Relaxed structures from a DFT study of interstitial Co in Al2SbAs (P-4m2)

They can include metastable forms and reference structures, such as a clean host or a free molecule. Learned potentials proposed many of the starting structures, and made any amorphous part.

A periodic cell (Al24As12CoSb12, charge +2, net moment 3 μB), relaxed in DD-RSH-CAM:
49
Lattice="-4.1789 -8.3578 -5.9181 4.1789 -8.3578 5.9181 -8.3578 4.1789 5.9181" pbc="T T T"
Sb -4.184 -8.354 -5.911
As -2.084 -10.472 -2.939
As -6.353 -6.265 -2.896
Al -2.096 -12.573 -1.604
Al -6.268 -8.385 -1.579
Al -2.091 -8.389 -1.6
Al -2.097 -4.152 -1.608
Al -6.262 -4.135 -1.606
Sb -4.168 -12.526 0.008
Sb -8.346 -8.359 0.022
Sb -4.176 -8.357 0.001
Sb -8.378 -4.159 -0.009
Sb -4.181 -4.181 -0.014
Sb -0.019 -4.178 -0.001
Al -4.155 -10.442 1.594
Al 0.034 -10.434 1.597
Al -8.399 -6.267 1.595
Al -4.148 -6.264 1.57
Al -0.024 -6.271 1.586
Al -4.132 -2.094 1.571
Al 0.019 -2.108 1.615
Al -0.126 -14.633 1.688
Al -8.233 -2.091 1.683
As -2.068 -10.448 2.933
As 2.071 -6.271 2.945
As -6.266 -6.179 2.894
As -10.445 -2.09 2.927
As -6.269 -10.446 2.997
As 2.095 -10.428 2.972
As -2.094 -6.273 2.97
As -6.18 -2.085 3.005
As -2.071 -2.09 2.958
Al -6.291 -12.654 4.236
Al -6.268 -8.227 4.211
Al -2.065 -8.376 4.289
Al 2.071 -8.328 4.306
Al -2.068 -4.18 4.314
Al -6.251 -4.167 4.361
Al -6.267 -0.006 4.364
Co -6.267 -10.432 5.947
Sb -8.335 -8.372 5.919
Sb -4.183 -8.375 5.898
Sb 0 -8.364 5.913
Sb -8.362 -4.18 5.91
Sb -4.143 -4.183 5.926
Al -4.221 -6.269 7.503
Al -0.013 -6.269 7.473
Al -4.204 -2.097 7.521
As -2.106 -6.344 8.826

A periodic cell (Al24As12CoSb12, charge +3, net moment 2 μB), relaxed in DD-RSH-CAM:
49
Lattice="-4.1789 -8.3578 -5.9181 4.1789 -8.3578 5.9181 -8.3578 4.1789 5.9181" pbc="T T T"
As -2.085 -10.463 -2.942
As -6.302 -6.264 -2.924
Al -2.069 -12.564 -1.61
Al -6.282 -8.369 -1.59
Al -2.073 -8.377 -1.609
Al -2.076 -4.166 -1.612
Al -6.282 -4.145 -1.607
Sb -4.174 -8.355 -0.032
Sb -12.527 -4.183 -0.002
Sb -8.38 -4.174 -0.024
Sb -4.181 -4.18 -0.039
Sb -0.007 -4.175 -0.008
Al -4.169 -10.443 1.642
Al 0.037 -10.436 1.613
Al -8.39 -6.268 1.608
Al -4.168 -6.266 1.634
Al -0.006 -6.268 1.606
Al -8.303 -2.084 1.649
Al -4.158 -2.089 1.634
Al 0.018 -2.101 1.628
Al -0.055 -14.625 1.662
As -2.068 -10.446 2.936
As -6.281 -6.227 2.921
As -10.443 -2.092 2.949
As -6.277 -10.45 2.969
As 2.099 -10.437 2.974
As -2.085 -6.272 2.962
As -6.237 -2.089 2.978
As -2.075 -2.089 2.961
Al -6.283 -12.602 4.262
Al -2.091 -8.373 4.296
Al -6.269 -8.295 4.259
Al 2.107 -8.336 4.306
Al -6.263 -4.175 4.334
Al -2.09 -4.181 4.313
Al -6.274 -0.003 4.337
Co -6.26 -10.446 5.943
Sb -8.338 -8.36 5.909
Sb -4.185 -8.357 5.888
Sb 0.004 -8.361 5.878
Sb -8.355 -4.178 5.905
Sb -4.168 -4.181 5.904
Sb 0.01 -4.172 5.887
Sb -4.183 0.001 5.912
Al -4.208 -6.266 7.519
Al -0.005 -6.268 7.542
Al -4.195 -2.092 7.524
As -2.107 -6.311 8.841
As -6.273 -2.093 8.868

A periodic cell (Al24As12CoSb12, charge +3, net moment 2 μB), relaxed in DD-RSH-CAM:
49
Lattice="-4.1789 -8.3578 -5.9181 4.1789 -8.3578 5.9181 -8.3578 4.1789 5.9181" pbc="T T T"
Sb -4.185 -8.354 -5.909
As -2.084 -10.472 -2.947
As -6.345 -6.264 -2.895
Al -2.072 -12.572 -1.622
Al -6.29 -8.385 -1.581
Al -2.068 -8.387 -1.622
Al -2.074 -4.155 -1.63
Al -6.286 -4.132 -1.607
Sb -4.164 -12.523 -0.024
Sb -8.347 -8.361 0.025
Sb -4.172 -8.354 -0.033
Sb -0.006 -8.358 -0.008
Sb -8.381 -4.16 -0.008
Sb -4.178 -4.183 -0.048
Sb -0.021 -4.178 -0.002
Al -4.163 -10.44 1.648
Al 0.039 -10.434 1.589
Al -8.399 -6.267 1.59
Al -4.153 -6.263 1.626
Al -0.02 -6.27 1.581
Al -4.137 -2.095 1.625
Al 0.025 -2.108 1.607
Al -0.124 -14.634 1.681
Al -8.23 -2.091 1.678
As -2.06 -10.447 2.93
As 2.07 -6.272 2.939
As -6.277 -6.175 2.902
As -10.445 -2.091 2.916
As -6.279 -10.445 3.007
As 2.094 -10.428 2.964
As -2.085 -6.273 2.971
As -6.189 -2.085 3.015
As -2.061 -2.09 2.956
Al -6.291 -12.658 4.244
Al -6.268 -8.221 4.219
Al -2.089 -8.378 4.289
Al 2.096 -8.33 4.289
Al -2.088 -4.178 4.313
Al -6.25 -4.166 4.373
Al -6.266 -0.006 4.374
Co -6.265 -10.432 5.941
Sb -8.337 -8.373 5.92
Sb -4.186 -8.374 5.899
Sb 0.003 -8.366 5.879
Sb -4.144 -4.183 5.929
Al -4.221 -6.27 7.499
Al -0.019 -6.27 7.525
Al -4.204 -2.097 7.521
As -2.117 -6.347 8.832

A periodic cell (Al24As12CoSb12, charge -1, net moment 2 μB), relaxed in DD-RSH-CAM with forces of up to 0.17 eV/Å left:
49
Lattice="-4.1789 -8.3578 -5.9181 4.1789 -8.3578 5.9181 -8.3578 4.1789 5.9181" pbc="T T T"
Sb -4.176 -8.356 -5.911
As -6.336 -6.269 -2.944
Al -2.1 -12.541 -1.591
Al -6.281 -8.364 -1.59
Al -2.089 -8.355 -1.601
Al -6.276 -4.169 -1.608
Al -2.071 -4.186 -1.622
Sb -4.189 -12.535 0.016
Sb 0.004 -12.54 0.006
Sb -8.344 -8.356 0.035
Sb -4.184 -8.35 0.003
Sb -8.369 -4.17 -0.004
Sb -4.166 -4.184 -0.029
Al -0.051 -14.627 1.647
Al -4.192 -10.441 1.607
Al 0.001 -10.435 1.591
Al -8.358 -6.251 1.605
Al -0.013 -6.264 1.597
Al -4.172 -6.25 1.584
Al -8.3 -2.085 1.635
Al -4.126 -2.095 1.572
Al 0.024 -2.1 1.602
As -2.092 -10.446 2.944
As -10.439 -2.096 2.93
As -6.271 -10.447 3.004
As 2.082 -10.445 2.958
As -10.435 -6.271 2.973
As -2.097 -6.266 2.968
As 2.079 -6.263 2.961
As -6.259 -6.191 2.952
As -6.19 -2.095 2.954
As -2.063 -2.092 2.959
Al -6.279 -12.608 4.264
Al -2.087 -8.362 4.308
Al 2.093 -8.351 4.307
Al -6.276 -8.286 4.261
Al -2.093 -4.175 4.328
Al -6.243 -4.146 4.334
Al -6.241 -0.038 4.333
Co -6.271 -10.451 5.833
Sb -4.19 -8.364 5.908
Sb 0.005 -8.362 5.901
Sb -8.352 -4.168 5.913
Sb -4.167 -4.181 5.95
Sb -8.348 -0.005 5.912
Al -4.202 -6.285 7.519
Al -0.039 -6.286 7.504
Al -4.177 -2.091 7.544
As -2.111 -6.348 8.876

A periodic cell (Al24As12CoSb12, net moment 1 μB), relaxed in DD-RSH-CAM with forces of up to 0.11 eV/Å left:
49
Lattice="-4.1789 -8.3578 -5.9181 4.1789 -8.3578 5.9181 -8.3578 4.1789 5.9181" pbc="T T T"
As -6.289 -6.287 -2.942
As -2.075 -6.225 -2.92
Al -2.123 -12.602 -1.564
Al -6.263 -8.371 -1.579
Al -2.077 -8.371 -1.578
Al -6.228 -4.179 -1.625
Al -2.124 -4.112 -1.564
Sb -0.02 -12.548 0.008
Sb -4.171 -8.361 0.006
Sb -8.333 -4.175 -0.003
Sb -4.197 -4.18 0.035
Sb -0.012 -4.163 -0.001
Al -0.043 -14.637 1.604
Al -0.041 -10.455 1.585
Al -4.194 -10.442 1.606
Al -8.321 -6.293 1.616
Al -4.166 -6.282 1.606
Al -0.025 -6.259 1.573
Co -10.611 -4.172 1.564
Al -8.336 -2.061 1.627
Al -4.174 -2.087 1.615
Al -0.023 -2.068 1.589
As 2.053 -10.449 2.938
As 2.066 -6.26 2.928
As -6.277 -10.437 2.977
As -2.109 -10.436 2.973
As -10.416 -6.32 2.988
As -6.246 -6.27 2.978
As -2.084 -6.271 2.969
As -6.257 -2.095 2.983
As -2.082 -2.089 2.971
Al 1.927 -8.348 4.236
Al -6.302 -12.531 4.319
Al -6.285 -8.355 4.337
Al -2.116 -8.349 4.338
Al -6.258 -4.184 4.336
Al -2.091 -4.182 4.324
Al -6.276 -0.003 4.334
Sb 4.039 -8.351 5.826
Sb -4.2 -8.351 5.935
Sb -8.349 -4.183 5.924
Sb -4.171 -4.178 5.931
Sb -0.023 -4.176 5.941
Sb -4.178 -0.003 5.923
Sb -0.044 -8.352 5.954
Al -4.191 -6.262 7.523
Al -0.026 -6.257 7.534
Al -4.176 -2.089 7.515
As -2.11 -6.272 8.901

A periodic cell (Al24As12CoSb12, charge +2, net moment 3 μB), relaxed in HSE06:
49
Lattice="-4.1789 -8.3578 -5.9181 4.1789 -8.3578 5.9181 -8.3578 4.1789 5.9181" pbc="T T T"
As -2.085 -10.47 -2.939
As -6.335 -6.266 -2.906
Al -2.089 -12.574 -1.602
Al -6.268 -8.383 -1.577
Al -2.093 -8.387 -1.6
Al -2.101 -4.157 -1.606
Al -6.268 -4.138 -1.603
Sb -4.164 -12.527 0.008
Sb -8.346 -8.355 0.022
Sb -4.177 -8.355 -0.001
Sb -4.187 -4.181 -0.011
Sb -0.018 -4.179 -0.005
Sb -8.392 -4.147 -0.007
Al -4.157 -10.441 1.59
Al 0.031 -10.437 1.595
Al -8.396 -6.265 1.598
Al -4.149 -6.265 1.569
Al -0.026 -6.274 1.585
Al -4.136 -2.092 1.571
Al 0.019 -2.107 1.612
Al -0.105 -14.639 1.676
Al -8.254 -2.095 1.679
As -2.072 -10.45 2.933
As 2.071 -6.272 2.944
As -6.264 -6.188 2.903
As -10.447 -2.091 2.926
As -6.265 -10.444 2.996
As 2.093 -10.433 2.971
As -2.096 -6.273 2.971
As -6.194 -2.082 2.994
As -2.072 -2.088 2.956
Al -6.286 -12.63 4.249
Al -6.268 -8.244 4.213
Al -2.075 -8.378 4.294
Al 2.073 -8.329 4.308
Al -2.066 -4.178 4.317
Al -6.249 -4.164 4.359
Al -6.264 -0.004 4.362
Sb -8.347 -12.523 5.92
Co -6.267 -10.428 5.945
Sb -8.314 -8.386 5.915
Sb -4.206 -8.388 5.898
Sb -0.004 -8.363 5.914
Sb -8.36 -4.182 5.905
Sb -4.144 -4.184 5.928
Al -4.216 -6.273 7.509
Al -0.01 -6.269 7.479
Al -4.201 -2.094 7.524
As -2.102 -6.327 8.839
